We ran r2SCAN on potassium ytterbium tungstate (C2/c, monoclinic) and found that its saturation magnetization is 0.075 T.

We ran r2SCAN on Fe2Ge (I4/mmm, tetragonal) and found that its saturation magnetization is 1.60 T and its spin polarization of the density of states at the Fermi level is -50 %.

When K3Rb2TeO6 (C2/m, monoclinic) is calculated with r2SCAN, the saturation magnetization is 0.052 T and the spin polarization of the density of states at the Fermi level is -100 %.

When Cu2Pt2Ni5 (C2/m, monoclinic) is calculated with r2SCAN, the saturation magnetization is 0.46 T and the spin polarization of the density of states at the Fermi level is -67 %.